Computed values

Formula & Space group & Case & Functional & Remark & Result \\
\hline
aqueous [Ce(NH3)(H2O)8]³⁺ & - & tricapped trigonal prismatic, doublet & ωB97M-V/SMD//B3LYP-D4 with no outer waters & - & WBI(Ce–NH3) 0.35; lowest Ce–O(H2O) WBI 0.28; highest WBI among the Ce–H2O bonds 0.31 \\
amorphous multicomponent oxide with In, Ga and Zn cations in a mole ratio of 10:1:1 & - & In atom (with a share of the trapped electrons; neighbours O at 2.10, 2.12, 2.15 and 2.28 Å; nearest metal In at 2.87 Å; 1.85 Å from the defect) at an O vacancy (charge 0; the missing O was bonded to 3 In; nearest metals In at 1.5 Å, In at 1.9 Å, In at 2.6 Å, In at 3.0 Å and In at 3.5 Å) & r²SCAN & a learned potential made the glass & gain ΔN$_{s}$ in sphere-integrated s-state occupation, referenced to the same atom in the defect-free system 0.06 \\
a free-standing (111) film of 5 cation layers cut from polar orthorhombic (Pca21) HfO2 & - & polar axis c, with 1 × (O replaced by N on the positive face and O replaced by F on the negative face) per 45 Å² cell & LDA on r²SCAN+rVV10 geometries & not checked against measurements & surface energy σ (mean of both faces, relative to the crystal and free HF and NH3 and H2O at 0 K) 1.68 J/m^2; energy relative to the bulk monoclinic (P21/c) phase and free HF and NH3 and H2O at 0 K 519.9 meV per cation; energy of the uncleaved crystal above the bulk monoclinic phase (space group P21/c) 48.6 meV per cation; energy change from the bare film (per pair of charges put on the faces, taking up HF and NH3 and giving off H2O, negative if favorable) 0.070 eV; vacuum-level shift on going from the negatively to the positively polarised face -0.39 eV \\
C54 TiSi2(001) / CsCl-type RhAl(110) junction & - & layers listed bottom to top, 5:8 surface-cell match, strain up to 1%, close-packed rows of each crystal rotated 23° from those of the previous one, a < b < c setting & r²SCAN & an idealized interface & interlayer spacing (between the lower TiSi2 and the upper RhAl) 2.27 Å; shortest Si–Al distance across the lower TiSi$_{2}$/upper RhAl interface 2.68 Å; shortest Si–Rh distance across the lower TiSi$_{2}$/upper RhAl interface 2.39 Å; shortest Ti–Al distance across the lower TiSi$_{2}$/upper RhAl interface 2.58 Å; shortest Ti–Rh distance across the lower TiSi$_{2}$/upper RhAl interface 3.09 Å \\
Sr-substituted Pbca HfO$_{2}$ (antipolar orthorhombic), Sr/(all cations) = 3.12%, compensating O vacancy site fraction = 1.56% & - & in-plane lattice fixed to the polar phase's (001) plane at -2% biaxial strain, most stable orientation of this phase, one Hf$_{31}$SrO$_{63}$ special quasirandom structure & GGA-PBEsol & not checked against measurements & total energy relative to the ferroelectric orthorhombic (Pca2_1) film -46.0 meV per formula unit \\
amorphous InGaZnO$_{4}$ with a low mass density of 5.53 g cm⁻³ & - & O atom (bonded to 2 In and 2 Zn; 2.64 Å from the defect) at an O vacancy (charge +2; the missing O was bonded to 3 In and 1 Ga; nearest metals Ga at 2.1 Å, In at 2.4 Å, In at 2.4 Å, In at 2.6 Å and In at 3.1 Å) & LAK on r²SCAN geometries & such values missed their lab check; a learned potential made the glass; the sign means little, as η is near 1 & oxygen-17 quadrupolar coupling C_Q 1.86 MHz \\
otherwise clean Si(001)-2×1 & - & reaction H* + H* → H2(g) (recombinative desorption) at the two atoms of one dimer (Si-H and C-H), 2.36 nm² cell & RPBE//r²SCAN+rVV10 & not checked against measurements & reaction energy including product desorption 1.85 eV; energy of reaction to the adsorbed products (desorption not included) 1.87 eV; E$_{des}$ of the gaseous product -0.02 eV \\
α-Al2O3 & R-3c & interstitial Ir, net spin 1 μB at charge +2 and 0 μB at charge +1 & DD-r²SCAN & such values missed their lab check & vertical emission energy for radiative electron capture at charge state +2 2.37 eV; E$_{opt}$ (vertical), electron photoionization to the conduction band from charge +1 6.46 eV; vertical luminescence energy for valence-band hole capture, initial defect charge +1 3.69 eV; E$_{abs}$ for hole photoemission to the valence band from q = +2 (vertical) 7.77 eV \\
2H-molybdenum(IV) selenide & - & Na interstitial (Na$_{i}$), Δμ$_{i}$ = 0 for all elements, relative to the elemental phases & HSE & a lower state may be missing; not checked against measurements & formation energy (E$_{F}$ = E$_{g}$/2) -0.04 eV; defect charge state q (E$_{F}$ at midgap) 1 e; formation energy (charge +1, Fermi level at VBM) -0.74 eV \\
layered hexagonal polymorph of Al$_{0.67}$Sc$_{0.33}$N (kept unbuckled) containing 8.33% beryllium in its cation sublattice and 8.33% oxygen in its anion sublattice & - & stress-free, Al$_{28}$Sc$_{16}$Be$_{4}$N$_{44}$O$_{4}$ SQS supercell, one configuration & r²SCAN & not checked against measurements & energy relative to the wurtzite phase 101.9 meV per formula unit \\
RhCl(CO) on CO-precovered Rh(111) (6.0 CO/nm²) & - & surface cell area 1.01 nm² & rev-vdW-DF2 & - & shortest Rh(adsorbate)–Rh(surface) bond length 2.51 Å; shortest C–Rh bond length between adsorbate and surface 2.05 Å; shortest Cl–Rh bond length between adsorbate and surface 2.43 Å; rhodium–carbon bond length in the adsorbate 1.95 Å; carbon–oxygen bond length in the adsorbate 1.17 Å; rhodium–chlorine bond length in the adsorbate 2.33 Å \\
single interstitial K atom in a-Si$_{3}$N$_{4}$ & - & charge q = +1, average of all cells & r²SCAN & a learned potential made the glass; a saddle is unconfirmed & Bader charge of K at the highest-energy point of the migration path 0.71 e; total spin moment at the transition state (TS) of the hop 0 μB; shortest interatomic distance to K at the migration transition state 2.28 Å; elastic strain energy of the glass network at the migration transition state 3.02 eV \\
amorphous SiO2 with 4.1 OH per nm² & - & reaction MoF6 → MoF5* + F* at a full inhibitor layer of acetic acid (bound by AcOH + OH* → C2H3O2* + H2O; 3.4 per nm²), 1.45 nm² cell, gas at 10 Pa & transition-state theory on optB88-vdW//r²SCAN+rVV10 & not checked against measurements; an unconfirmed saddle; one patch of a glass that a learned potential made; the slab has a lower form; with estimated vibrations & log10 k$_{fwd}$ (k$_{fwd}$ in s⁻¹, adsorbed reactant) at 400 °C 2.0 \\
single F-for-Al substitution 4.3 Å under the mixed Al–Rh termination of RhAl(110) & - & - & RPBE on rescaled rev-vdW-DF2 geometries & the same calculation in rev-vdW-DF2 missed its lab check on pure metals & F-for-Al substitutional energy with μ(F) = E(HF, gas) − ½E(H$_{2}$, gas) and μ(Al) = E(solid Al) per atom 5.19 eV \\
amorphous In-Ga-Zn oxide (In:Ga:Zn = 1:3:6) & - & Zn atom (bonded to 3 O; to 4 O without the defect; 2.29 Å from the defect) at an O vacancy holding two H (charge +2; as one H on metal and a hydroxyl; the missing O was bonded to 1 Ga and 3 Zn; nearest metals Ga at 1.8 Å, Zn at 2.1 Å, Zn at 2.3 Å, Zn at 2.8 Å and Zn at 3.3 Å) & r²SCAN & such values missed their lab check; a learned potential made the glass; the structure isn't a minimum in HSE06 & ⁶⁷Zn quadrupole coupling constant (C_Q) 53.5 MHz; quadrupole asymmetry parameter η 0.26 \\
Ga$_{0.75}$Sc$_{0.25}$N (wurtzite), Lu content 12.5% of cation sites & - & zero pressure, one Ga$_{30}$Sc$_{12}$Lu$_{6}$N$_{48}$ SQS, single-domain state & HSE & the same calculation in r2SCAN+rVV10 missed its lab check & 33 component of the piezoelectric strain tensor d 19.0 pm/V; 31 component of the piezoelectric strain tensor d -7.1 pm/V; 15 component of the piezoelectric strain tensor d -2.7 pm/V; d$_{33}$,f of a substrate-clamped film along the c axis 10.44 pm/V \\
zirconium(III) nitride (ZrN) & #225 & isolated 0.69 nm thick (100) slab, thickness 3 ML, temperature 300 K, current direction [011] & r²SCAN & not checked against measurements & G$_{ball}$/W 8.66 G₀/nm; ballistic conductance per unit area 0.977 ×10¹⁵ S/m²; conductance per unit cross section relative to bulk in the ballistic limit 0.866; ratio of electrical conductivity to that of the bulk for a common constant relaxation time 0.770 \\
titanium disilicide (TiSi$_{2}$) & #63 & native Si interstitial (Si$_{i}$) & PBEsol + dilute-defect thermodynamics & not checked against measurements & low-temperature effective formation energy at exact stoichiometry 4.44 eV \\
gallium mononitride (GaN) & - & In substitutional on Ga adjacent to the H interstitial (In$_{Ga}$–H$_{i}$), charge +1, Cs symmetry, local vibrational mode: the highest of 6, mainly a stretch of N-H & PBEsol at r²SCAN's lattice & - & harmonic vibrational wavenumber 3084 cm-1 \\
the gas-phase dissociation CrOCl3 → CrCl3 + O & - & - & ωB97M-V//ωB97X-D3(BJ) & not checked against measurements; unsure, as CCSD(T) disagrees & bond dissociation energy D_0 3.54 eV \\
ligand substitution [Mn(H$_{2}$O)$_{6}$]²⁺ + H$_{3}$SiO$_{4}$⁻ ⇄ [Mn(H$_{3}$SiO$_{4}$)(H$_{2}$O)$_{5}$]⁺ + H$_{2}$O in aqueous medium & - & ligand, in any protonation state: silicate & r²SCAN-D4/SMD//B3LYP-D4 with no outer waters & the same calculation in ωB97M-V/SMD missed its lab check; the method's mean absolute error on like measurements is 8.8 log units & base-10 logarithm of the binding constant K at 25 °C 10.2 \\
C & Fd-3m & F on C's site, charge +2, 1 unpaired electron, no free-carrier scattering, 1e20 defects/cm³, 300 K, relaxation-time approximation & r²SCAN + T-matrix and Boltzmann transport & this method missed its lab check on dopants that give free carriers; leaves out scattering by the defect's spin or reorientation & 50% accumulation frequency of the lattice thermal conductivity 5.4 THz; Λ$_{ph}$ at 50% cumulative κ$_{ph}$ 1500 nm \\
Al(C2H5)2Cp adsorbed on Al-terminated Al3Ti(110) & - & - & RPBE//rev-vdW-DF2 & the same calculation in rev-vdW-DF2 missed its lab check & formation energy (against Al(C2H5)2Cp(g)) 0.31 eV; formation energy with Al(s), CH$_{4}$(g) and H$_{2}$(g) as reference states 10.05 eV \\
tetragonal P42/nmc HfO$_{2}$ with Ti substituting 6.25% of the cations & - & in-plane lattice fixed to the polar phase's (001) plane at -1% biaxial strain, most stable orientation of this phase, one Hf$_{30}$Ti$_{2}$O$_{64}$ special quasirandom structure & DFT-LDA & the same calculation in r2SCAN+rVV10 missed its lab check; the tetragonal cell is distorted, and is tetragonal only on average & ε$_{r}$^S (static, mean) 26.4; static permittivity normal to the film at fixed strain, with its fourfold axis in the film's plane 30.3; lowest principal static κ at fixed strain 19.9; intermediate principal static κ at fixed strain 27.2; largest eigenvalue of the static dielectric tensor at fixed strain 32.0 \\
elemental silicon (Si) & - & Tc interstitial (Tc$_{i}$), charge 0, spin 1/2, about D2d symmetry, nucleus: Si with 4 Si at 2.33 to 2.36 Å, 4.78 Å from the atom with the most spin, mean of 4 alike & HSE & sensitive to the k-mesh; the isotropic part lacks core polarization & smallest-magnitude principal value of the ²⁹Si hyperfine tensor 5.99 MHz; intermediate-magnitude principal value of the ²⁹Si hyperfine tensor 6.28 MHz; largest-magnitude principal component of A(²⁹Si) 6.79 MHz \\
gas-phase dissociation Ru(PhEt)(chd)⁺ → Ru(PhEt) + chd⁺ & - & PhEt: ethylbenzene, chd: 1,3-cyclohexadiene & ωB97M-V//ωB97X-D3(BJ) & not checked against measurements; the double hybrid and the other functionals disagree & 0 K dissociation energy 5.34 eV \\
tetragonal ZrO$_{2}$:Ga,Ta (P42/nmc, 6.25% Ga and 6.25% Ta relative to all cations) & - & stress-free, Zr$_{28}$Ga$_{2}$Ta$_{2}$O$_{64}$ SQS supercell, one configuration & HSE06 on r²SCAN+rVV10 geometries & not checked against measurements & calculated bandgap (counting any defect levels) 5.45 eV \\
cobalt metal (Co) & #194 & (0001) cleavage through a layer of substitutional Al on Co sites, 1 Al per 4 primitive in-plane unit cells (planar density 4.78 × 10¹⁴ cm⁻²), electrically neutral cell, fracture plane between layers initially 1.98 Å apart & GGA-PBEsol & - & maximum local magnetic moment at a rigid opening of 2.2 Å 1.77 μB; maximum local magnetic moment at large rigid separation 1.77 μB \\
delta′-Al3Li & Pm-3m & - & TASK & not checked against measurements & ρ₀ × λ, isotropic constant electron mean free path 8.71 ×10⁻¹⁶ Ω m² \\
Mg in place of Al at the 180° domain wall on (10-10) in wurtzite AlN & - & the zigzag inversion boundary IDB*, charge -1, one defect per 185 Å² of wall, wall moving held flat & HSE06 on r²SCAN+rVV10 geometries & not checked against measurements & pristine-wall migration barrier for the same area of wall 5.947 eV \\
H interstitial in amorphous In-Ga-O (In:Ga = 3:1) & - & average over 3 sites with 1 In and 1 Ga in the first cation shell of the hydroxyl O & HSE & a learned potential made the glass; not checked against measurements & lowest one-hop O–O proton transfer barrier, q = +1 0.68 eV \\
the gas-phase dissociative electron attachment e⁻ + SiCl2Br2 → SiClBr2 + Cl⁻ & - & - & CCSD(T)//ωB97X-D3(BJ) & not checked against measurements & reaction threshold energy from thermochemistry at 0 K 1.03 eV \\